Simulation summary

| Compound | Space group | System | Method | Remark | Result |
|---|---|---|---|---|---|
| indium zinc oxide (amorphous, 1 In per 5 Zn) | - | O atom (neighbours Zn at 1.92 Å (which has 4 O), Zn at 1.98 Å (4 O), Zn at 2.01 Å (4 O), In at 2.25 Å (5 O)), quenched sample no. 1, free of defects, convolved with a 1 eV broadening function, energies calibrated on the observed peak of ZnO | r²SCAN with a full core hole | not checked against measurements; a learned potential made the glass | O K-edge absorption cross section at the 1st of 2 peaks 0.87 Mb; O K-edge XANES peak height (absolute cross section, 2nd of 2 peaks) 0.88 Mb |
| initially bare Al(111), then modified (added Br: 4.8 per nm²) | - | recoil ejection of Br from the surface, kick along the outward normal to the Br atom, which has 1 Br-Al bond to the surface and is outermost, 0.83 nm² cell at 0 K | r2SCAN | - | Br–Al internuclear separation for the bond holding it to the surface before the recoil is applied 2.30 Å; atoms-in-molecules (AIM) charge on the kicked Br before the impulse -0.77 e; mean partial charge from Bader analysis on the aluminum attached to it before momentum transfer 1.98 e |
| Ga2O3 with an amorphous structure | - | O atom (bonded to 3 Ga; 3.50 Å from the defect) at interstitial H (charge -1; as a hydroxyl; nearest metals Ga at 2.5 Å, Ga at 2.6 Å, Ga at 3.1 Å, Ga at 3.1 Å and Ga at 3.2 Å) | r2SCAN | not checked against measurements; a learned potential made the glass; metals trap two of the electrons; includes a lasting rearrangement of the glass; without the cell's charged background, about 0.2 eV higher per unit of positive charge; with the core hole its sign may differ | initial-state ΔBE(O 1s) vs. the O mean in the defect-free film -0.81 eV; defect-induced initial-state shift in the O 1s binding energy of the same atom -0.41 eV |
| (101) surface of α-cristobalite SiO2 with 4.9 Q³ silanols/nm² | - | band of the N-N stretch of NH bonded to Hf and N (mixed with the symmetric N-C stretch of CH3 bonded to N; rock of CH3 bonded to N; one mode per cell) at the reacting site after the step O-HfCl3* + Me2NNH2 → O-HfCl2(NHNMe2)* + HCl (earlier: HfCl4 binds at O-H and loses Cl as HCl), supercell cross-section 1.6 nm² | rev-vdW-DF2 | such values missed their lab check in r2SCAN+rVV10; the product may have lower forms | harmonic wavenumber 996 cm^-1 |
| (10-10)-oriented β-Si3N4 with 4.5 NH2 and 4.5 NH surface species per nm² | - | band of the symmetric N-H stretch of weakly hydrogen-bonded NH2 bonded to Si (one mode per cell) at the reacting site after the step N-H* + HfCl4 → N-HfCl3* + HCl, supercell cross-section 1.3 nm² | PBEsol | not checked against measurements; the product may have lower forms; rough, from few k-points | infrared intensity per cell, sum of the two in-plane polarizations 100 km/mol |
| Ta substitutional at the S site of freestanding single-layer 2H-WS2 | - | - | dielectric-dependent range-separated hybrid r²SCAN | such values missed their lab check | trap level E_t − E_v (1+/0) 1.42 eV; trap depth E_c − E_t (1+/0) 1.50 eV; (+1/0) transition level referenced to vacuum -5.01 eV |
| α-MoO3 | - | P interstitial defect (P_{i}) | HSE06 | a lower state may be missing; the host's gap is unsure; this method missed its lab check | trap level E_t − E_v (3+/2+) 1.83 eV; trap depth E_c − E_t (3+/2+) 1.69 eV; trap level E_t − E_v (2+/1+) 2.57 eV; trap depth E_c − E_t (2+/1+) 0.95 eV; trap level E_t − E_v (1+/0) 2.85 eV; trap depth E_c − E_t (1+/0) 0.67 eV |
| Ni(111) with a single adatom | - | reaction NiCl2(TMEDA)* → NiCl2(TMEDA)(g) (TMEDA = tetramethylethylenediamine) at the added Ni atom (originally bonded to 3 Ni), 1.30 nm^2 surface supercell | rev-vdW-DF2//r²SCAN+rVV10 | not checked against measurements; a state may be metastable | energy required for desorption of the etch product 2.79 eV |
| N_O near the a-HfO2/a-In3GaZn2O8 interface | - | 0.5 Å deep in a-In3GaZn2O8, measured from interface 1 | HISS | one site in one model; a metastable level in HSE06; includes a wider rearrangement of the stack; the same calculation in HSE06 missed its lab check | thermodynamic transition level ε(+3/+2) relative to the valence band maximum of amorphous In3GaZn2O8 1.94 eV; thermodynamic transition level ε(+2/+1) relative to the valence band maximum of amorphous In3GaZn2O8 2.08 eV |
| reconstructed, unterminated monoclinic HfO2 (001) | - | recoil ejection of Hf from the surface, kick along the outward normal to the Hf atom, which has 5 Hf-O bonds to the surface and lies 0.92 Å below the highest atom, 1.06 nm² cell at 0 K, one trajectory after a recoil of 15.09 eV, the departing fragment being the kicked atoms with any ligands that hung on them, less any that have broken away | r²SCAN molecular dynamics | may be off, as the trajectory didn't conserve energy well | inward force on the departing fragment at 14.41 fs 5.34 eV/Å; inward force on the departing fragment at 26.91 fs 4.86 eV/Å; inward force on the departing fragment at 43.64 fs 3.36 eV/Å; inward force on the departing fragment at 61.62 fs 4.11 eV/Å; inward force on the departing fragment at 79.62 fs 4.69 eV/Å; inward force on the departing fragment at 104.89 fs 3.99 eV/Å |
| formation of SiH3SiHSiH3* and H* from Si3H8* on the Co/Si-terminated CoSi(100) slab at an initial coverage of 13.7 Si* per nm² | - | cell cross-section 1.17 nm^2 | rev-vdW-DF2 | not checked against measurements | reaction energy with each species adsorbed separately -1.09 eV |
| first transition state in the aqueous oxidation of the Si-Ge bond of SiH(OH)2-GeH3 (a cluster model of SiGe) by H2O2 with HF | - | 3 further explicit waters, etchant at 1 mol/L, its parts already together, multistep oxidation; at this point: Si-O forms and H transfer | B3LYP-D4/C-PCM | - | distance between the central Si and the leaving Ge 2.388 Å; unsigned wavenumber of the imaginary mode 135 cm^-1; r(Si–O, forming) 2.068 Å; ∠(incoming group···central atom–leaving group) 90 deg |
| rhombohedral LaAlO3 | - | diffusion of interstitial Mn, path: the lowest for long-range travel along one line, charge 0 | r2SCAN | not checked against measurements | migration energy 2.23 eV |
| layered hexagonal AlN alloyed with Zn and Ge (4.17% and 4.17% of the cation sublattice, respectively), flat layers imposed | - | fully relaxed Al44Zn2Ge2N48 supercell, one special quasi-random structure | r2SCAN | not checked against measurements | energy relative to the wurtzite-type (B4) structure 262.6 meV per formula unit |
| distorted form of the adsorbate-free c-TaN(100) surface | - | C atom (bonded to 3 H and C; one of 3 alike) of intact adsorbed AlEt3, adsorbate coverage of 0.65 per nm² | r²SCAN+rVV10 | the thin slab distorts; the surface is metastable, as it has a lower form | min. C-H bond distance 1.09 Å; longest C–H bond length 1.10 Å; bonded C–C distance 1.53 Å; height z (z = 0 at the top heavy atom of the adsorbate-free surface) 2.5 Å |
| reaction Ru(Me-amd)2(CO)2* → Ru(CH3NC(CH3)NCH2)(Me-amd)(CO)2* + H* on Ru(0001) precovered with 5.0 O per nm² | - | 1.59 nm² cell, Me-amd: N,N'-dimethylacetamidinate | harmonic transition-state theory on RPBE//rev-vdW-DF2 | may be too fast, as any rise to the separated fragments isn't counted; the reactant is unbound in this method, so this means little | log10 k_f(200 °C) in s⁻¹ 7.6; log10 k_f(300 °C) in s⁻¹ 8.6; log10 k_f(400 °C) in s⁻¹ 9.2 |
| ZnTe | F-43m | O on Te's site, neutral, O relaxed off the site, 1e20 defects/cm³ | r²SCAN + T-matrix and Boltzmann transport | this method missed its lab check | κ_lat at room temperature with boundary scattering (L = 20 nm) 2.22 W m-1 K-1; κ_lat at room temperature with boundary scattering (L = 100 nm) 3.85 W m-1 K-1; κ_lat at room temperature with boundary scattering (L = 1000 nm) 6.15 W m-1 K-1 |
| dangling bond of C3≡Si• type near the SiO2/4H-SiC(1-100) interface | - | 0.2 Å into the 4H-SiC from interface 1, total charge 0, reaction: Si• + H2O → Si-OH + H | RPBE | one path at one site in one model; not checked against measurements | E_a,fwd 1.25 eV |
| P diffusion along the Σ5 (310)[001] symmetric tilt grain boundary in fcc Rh | - | - | RPBE | the same calculation in r2SCAN missed its lab check | energy penalty for substitutional occupancy by P relative to its most stable state there 0.41 eV; E(P_Rh + V_Rh pair) − E(most stable P state there) 1.19 eV; interstitial or interstitialcy P defect energy, with the most stable P state there as zero 0.00 eV |
| wurtzite ZnO | P6_3mc | Li dopant on a Zn site neighboring a Zn monovacancy (Li_{Zn}–V_{Zn}), charge -1, spin 1, about C1 symmetry, nucleus: Li with 4 O at 1.92 to 1.99 Å, part of the defect, 1.99 Å from the atom with the most spin | HSE06 | - | isotropic hyperfine constant a(⁷Li) -1.47 MHz; ⁷Li dipolar hyperfine coupling T (A∥ = a_iso + 2T) 1.45 MHz; nuclear quadrupole coupling constant of lithium-7 -0.14 MHz; spin density integrated over the atom's Voronoi cell -0.002 electrons; site-projected net spin of p character (PAW sphere) -0.001 electrons |
| isolated slab with 6 metal-atom layers built from bulk P42/nmc ZrO2 in the (101) orientation | - | Miller indices based on a 3.6 × 3.6 × 5.2 Å unit cell, unpassivated, 2 Sc_Zr + 1 V_O per 45 Å² cell, Sc in the surface cation layer | r²SCAN+rVV10 | not checked against measurements; the k-mesh can miss a band edge | IE (dopant-side face) 6.60 eV; ionisation energy of the far face 6.81 eV; electron affinity (E_vac − E_C), near-dopant face 2.66 eV; E_vac − E_CBM at the far surface 2.87 eV; calculated energy gap (counting any surface states) 3.94 eV |
| gallium zinc oxide (amorphous, 1 Ga per 1 Zn) | - | Ga atom (with a share of the trapped electrons; neighbours O at 1.92, 1.92 and 2.07 Å; nearest metal Zn at 2.36 Å; 3.43 Å from the defect) at interstitial H (charge -1; as a hydroxyl; nearest metals Ga at 2.4 Å, Zn at 2.5 Å, Zn at 2.5 Å, Ga at 2.8 Å and Ga at 3.0 Å) | r2SCAN | such values missed their lab check; a learned potential made the glass; metals trap two of the electrons | ⁷¹Ga quadrupolar coupling constant C_Q -25.4 MHz; electric field gradient asymmetry parameter 0.84 |
| Si2Cl6 adsorbed on Si-terminated PtSi(011) (axes b < a < c) with 17.7 Pt per nm² adsorbed beforehand | - | cell cross-section 1.58 nm^2 | RPBE//rev-vdW-DF2 | the same calculation in rev-vdW-DF2 missed its lab check on clean surfaces | surface binding energy of the adsorbate, E_b (negative if bound) 0.57 eV |
| V at the coincidence interface of Mo(110) with bcc Ta(110) | - | one solute atom per 0.63 nm², matched at 9:8 surface cells, rotated by 19.5°, Ta strained by 1.1% and 1.1% | PBEsol | the same calculation in r2SCAN missed its lab check; an idealized interface, with no sites tried inside the Ta; an atom of the conductor has entered the other material | effect of solute on work of separation, per solute atom, Rice-Wang (positive = cohesion-enhancing, negative = embrittling), Mo-side fracture surface carrying the solute -0.05 eV |
| hydrogenated amorphous silicon carbonitride (a-SiCN:H, 21 at.% H, Si46N32C26H28 cell) | - | one CH4 molecule, at one cell's bottleneck, in a ring of 10 Si, 6 C and 4 N atoms, centred 1.82 Å from the nearest atom of the undisturbed glass, closest contact H to H 1.73 Å | PBE0-D3(BJ) on r²SCAN+rVV10 geometries | not checked against measurements; the glass is a bond-switching model; for the intact gas, which may also react with the glass; counted from a lower form of the glass | E_TS − E_min for diffusion (TS: highest point of the easiest path through the glass, min: lowest-energy site) 1.21 eV |
| the gas-phase protolysis WCl5F + HF → WCl4F2 + HCl | - | - | r²SCAN-D4//ωB97X-D3(BJ) | the same calculation in ωB97M-V missed its lab check on activation energies | Δ‡H at 298 K (singlet PES, referenced to separated reactants) 60.9 kJ mol⁻¹ |
| gas-phase protolysis Mo(CH2CHCH2)Cp(CO)2 + (CH3)2NNH2 → Mo(CH3N(CH3)NH)Cp(CO)2 + CH3CHCH2 | - | - | ωB97M-V//ωB97X-D3(BJ) | - | quantum tunnelling correction factor at 100 °C from the Eckart model for the highest transition state 3.7; quantum tunnelling correction factor at 200 °C from the Eckart model for the highest transition state 2.1; quantum tunnelling correction factor at 300 °C from the Eckart model for the highest transition state 1.6; quantum tunnelling correction factor at 400 °C from the Eckart model for the highest transition state 1.4 |
| a-SiO2 of ordinary density, built by bond switching, containing one interstitial W atom | - | charge q = 0, average of all cells | r2SCAN | the glass is a bond-switching model | Bader charge of W at the start of migration 1.30 e; total magnetization at the starting point of the migration path 1 Bohr magnetons; shortest interatomic distance to W in the initial state of migration 1.80 Å; initial-state strain energy of the glass matrix for migration 12.88 eV |
| gaseous Co(NH2)(iPr-amd) | - | name: amido(N,N'-diisopropylacetamidinato)cobalt | r²SCAN-D4//ωB97X-D3(BJ) | not checked against measurements; a ground state's spin is unsure | adiabatic ionization energy (AIE) 6.74 eV |
| encounter complex Al(N(CH3)2)3·H preceding the gas-phase abstraction that forms Al(CH3NCH2)(N(CH3)2)2 + H2 | - | doublet spin state | ωB97X-D3(BJ) | - | length of the C–H bond that is cleaved in the reaction 1.10 Å; Mayer bond order (MBO) of the C–H bond cleaved during the reaction 0.95; hydrogen–hydrogen distance for the bond formed by the reaction 2.65 Å; H–H Mayer bond order (bond formed in the reaction) 0.00 |
| F-precovered Mo(321) (10.8 F per nm²) with adsorbed N2H4 | - | cell cross-section 1.11 nm^2 | rev-vdW-DF2 | the layer rearranges into a higher form than its reference, and a lower one may exist | closest N(ads)–Mo(surf) contact 2.29 Å; length of the N–H bond in the adsorbed state 1.03 Å; N-N bond length of the adsorbed species 1.46 Å |
| wurtzite GaN | P63mc | Mn on Ga's site next to interstitial F, charge +2, spin 1/2, about Cs symmetry, nucleus: Ga with 4 N at 1.90 to 2.03 Å, 3.51 Å from the atom with the most spin | PBEsol on HSE06 geometries | may be spin-contaminated | e²qQ/h for ⁶⁹Ga 57.1 MHz; spin density integrated over the atom's Voronoi cell 0.000 electrons |